Simulation summary

Calculations on the reaction CH3* → CH3(g) (desorption of a radical) at a surface As atom on otherwise clean GaAs(001)-c(4×4)β (a neighbouring As bears nothing, the dimer is the middle one of its block, 1.28 nm² cell) with r2SCAN+rVV10 yield a length of the As-C bond before it breaks of 1.96 Å.